Computed values

We ran r2SCAN+SOC on Ta4GeP3 (C2) and found that its enthalpy of formation is -0.76 eV per atom.